cubic TiN(100)/perovskite GdGaO3(100) interface
functional: r2SCAN+rVV10
remark: this method failed a lab check: work of separation
W_sep: 1.88 J m-2